periclase (magnesium oxide), pair made of F replacing O and N replacing O / r²SCAN (remark: F_O–N_O(+4) may not be converged) / metastable transition level above valence band (+4/+3) -0.80 eV